First-principles data

Within DFT-HSE06, a zinc vacancy adjacent to magnesium at the zinc position in ZnO (charge 0, spin 1, about C1 symmetry, nucleus: Zn with 4 O at 1.94 to 2.01 Å, 5.31 Å from the atom with the most spin) (remark: the isotropic part lacks core polarization) is found to have a ⁶⁷Zn A-tensor principal value closest to zero of -7.68 MHz, a ⁶⁷Zn HFC tensor eigenvalue of intermediate magnitude of -8.42 MHz and a zinc-67 hyperfine interaction along the principal axis of strongest coupling of -10.5 MHz.
Within DFT-HSE06, phosphorus at the oxygen position in InGaZnO4 [P2/m] (Ga and Zn ordered in rows, charge +2, spin 1/2, on the O site with 2 Ga and 2 Zn at a mean 2.03 Å, about C1 symmetry, nucleus: Zn with 3 O at 1.83 to 1.99 Å and 1 P at 2.30 Å, 2.3 Å from the atom with the most spin) (remark: this charge is never the stable one; the isotropic part lacks core polarization) is found to have a ⁶⁷Zn A-tensor principal value closest to zero of 9.69 MHz, a ⁶⁷Zn HFC tensor eigenvalue of intermediate magnitude of 11.4 MHz and a zinc-67 hyperfine interaction along the principal axis of strongest coupling of 47.2 MHz.